Simulation summary

With r²SCAN, we obtain for tetragonal GaAl2As2Sb (I-4m2, no. 119) (+2.25% uniaxial strain along [100]) an average volume per atom of 25.3 Å^3/atom.